Calculated properties

With r2SCAN ΔSCF on r2SCAN+rVV10 geometries, we obtain for a Si atom (in C3H7Cl2Si; bonded to C and 2 Cl, and to O of the surface) of the adsorbed product of the step O-H* + Si(nPr)Cl3 → O-Si(nPr)Cl2* + HCl on (101) surface of α-cristobalite SiO2 with a single-silanol density of 4.9 nm⁻² (surface coverage 0.61 nm⁻²) (remark: its lab check passed, but had no case like this; the product may have lower forms) a Si 2p3/2 binding energy (referenced to the vacuum level of the adsorbate-free surface, calibrated to one measured line) of 108.50 eV, a Si 2p3/2 binding energy shift relative to the substrate peak of -0.15 eV, an initial-state term of ΔE_B(Si 2p3/2) relative to the substrate line of 0.28 eV and a final-state relaxation term in BE(Si 2p3/2) − BE(substrate Si 2p3/2) of -0.43 eV.
Calculations on an isolated pair of neutral Mn and Ir atoms (lowest electronic state found, spin-unrestricted) with scalar-relativistic r2SCAN yield a ⟨S²⟩ at 1.3 Å of 2.01, a ⟨S²⟩ at 1.4 Å of 2.01, a ⟨S²⟩ at 1.5 Å of 2.02, a ⟨S²⟩ at 1.6 Å of 6.06, a ⟨S²⟩ at 1.8 Å of 6.18 and a ⟨S²⟩ at 2 Å of 12.1.